First-principles data

Within r²SCAN, w-GaN:Sb with Sb at 16.7% of cation sites (no applied stress, one quasirandom Ga40Sb8N48 supercell, single-domain homogeneous reversal by way of the h-BN-type structure) (remark: not checked against measurements; an electronic state is unsure; a structure has almost no gap, so the k-mesh may be too coarse) is found to have a ΔE(reversed − initial), same dopant site occupancy of 9.8 meV per formula unit.

Within LDA, cation–anion codoped Pca2₁ Hf0.5Zr0.5O2 (Y on 3.12% of cation sites, H on 1.56% of anion sites) (mechanically free, single SQS configuration Zr16Hf15YO63H, uniform polarization flip, spacer layers turn polar and polar layers turn into spacers) (remark: not checked against measurements) is found to have a ΔE(reversed − initial), same dopant site occupancy of 11.2 meV per formula unit and a ½ΔP on switching, c-axis component of 55.1 μC/cm².